Calculated properties

Compound, Case, Method, Remark, Result
N at the Σ3 (111)[1-10] symmetric tilt grain boundary in fcc Ir, one solute atom per 0.77 nm², RPBE, only its sign in r2SCAN was checked against measurements, Rice-Wang change in the work of separation per solute atom (negative if embrittling) (solute at its most stable site on either fracture surface) -2.99 eV
N interstitial solute at the Sigma 3 (111) symmetric tilt grain boundary with [1-10] tilt axis in CsCl-type RuAl, one solute atom per 0.62 nm², RPBE, not checked against measurements; the fracture surfaces are metastable, Rice-Wang change in the work of separation per solute atom (negative if embrittling) (solute at its most stable site on either fracture surface) -1.92 eV
Si substituting for Ni at the Σ3 (111)[1-10] symmetric tilt grain boundary in CsCl-type NiAl, one solute atom per 0.57 nm², DFT-PBEsol, not checked against measurements, Rice-Wang change in the work of separation per solute atom (negative if embrittling) (solute at its most stable site on either fracture surface) -1.24 eV
"grain-boundary Ru in fcc Cu (Σ9 asymmetric tilt, planes (111)/(-1-15), axis [1-10])", one solute atom per 1.00 nm², DFT-PBEsol, only its sign in r2SCAN was checked against measurements, Rice-Wang change in the work of separation per solute atom (negative if embrittling) (solute at its most stable site on either fracture surface) 0.12 eV
Hf at the (10-11)[1-210] symmetric tilt grain boundary of hcp Ru, one solute atom per 0.66 nm², DFT-PBEsol, only its sign in r2SCAN was checked against measurements, Rice-Wang change in the work of separation per solute atom (negative if embrittling) (solute at its most stable site on either fracture surface) -0.78 eV
Co at the coincidence interface of Rh(111) with Ta-terminated WC-type TaN(0001), "one solute atom per 1.00 nm², matched at 16:13 surface cells, rotated by 13.9°, TaN strained by 1.5% and 1.5%", DFT (r2SCAN), "this method missed its lab check; an idealized interface, with no sites tried inside the TaN; the host has moments that may be an artifact; the conductor would break within itself first", Rice-Wang change in the work of separation per solute atom (negative if embrittling) (solute on the TaN fracture surface) -0.19 eV; change in the work of separation per area (solute on the TaN fracture surface) -0.03 J/m²
F-segregated Mo(001)/TiN(001) coincidence interface, "one solute atom per 0.79 nm², matched at 8:9 surface cells, rotated by 45°, TiN strained by -0.7% and -0.7%", DFT (r2SCAN), "this method missed its lab check; an idealized interface, with no sites tried inside the TiN", Rice-Wang change in the work of separation per solute atom (negative if embrittling) (solute on the Mo fracture surface) -2.01 eV; change in the work of separation per area (solute on the Mo fracture surface) -0.41 J/m²
Al at the coincidence interface of Cu(111) with Ru(0001), "one solute atom per 0.72 nm², matched at 13:12 surface cells, rotated by 16.1°, Ru strained by -2.7% and -2.7%", DFT-PBEsol, "the same calculation in r2SCAN missed its lab check; an idealized interface, with no sites tried inside the Ru; the conductor would break within itself first", Rice-Wang change in the work of separation per solute atom (negative if embrittling) (solute on the Cu fracture surface) 0.17 eV